Simulation summary

Q: What does PBEsol+DMFT give for MnIr4 (0 0 1) (space group I4/m, tetragonal) (5.7-Å-thick slab) (remark: not the ground state)?
A: The maximum long-time d-shell magnetic moment in the paramagnetic phase is 3.793 μB and the largest instantaneous d-electron local moment is 3.915 μB.